Ba3Cu3O12Sc4 [#140]
functional: r²SCAN
me* (DOS): 1.4 m_e
effective density of states for electrons at T = 300 K: 4.1e+19 cm⁻³
ΔE to next CB (same spin): 0.06 eV
spin splitting between the conduction band edges: 1.68 eV
hole effective mass mh*: 3.7 m_e
hole DOS mass mdh: 2.7 m_e

K2O4PdRb2 [#12]
functional: HSE06
calculated minimum direct band gap: 1.49 eV

Bi2InS4 [#55]
functional: HSE06
calculated band gap including spin-orbit coupling: 0.00 eV

K2CoCl2F2 [C2/m]
functional: r²SCAN+U
magnetisation μ0M: 0.24 T

Ni3Pt [C2/m]
functional: r²SCAN
reflectivity (450 nm): 65 %
reflectivity (550 nm): 68 %
reflectivity (633 nm): 70 %
reflectivity (650 nm): 70 %

BiCl8CsZn2 [#148]
functional: r²SCAN shifted to the HSE06 gap + spin-orbit coupling
no(589 nm): 1.96
refractive index for 589 nm light polarised parallel to the c-axis: 1.98

AgNTi3 [#63]
functional: r²SCAN
width of the hyperbolic region: 0.00 eV
average interband ε₂ between 800 and 2500 nm: 34

C5H6N3NaO7 [#11]
functional: r²SCAN+rVV10
sodium electric field gradient (Vzz): 1.24 ×10²¹ V/m²
Na quadrupolar asymmetry parameter ηQ: 0.78
unsigned quadrupole coupling constant (QCC) of Na: 3.11 MHz
max. NQR freq. (Na): 1.71 MHz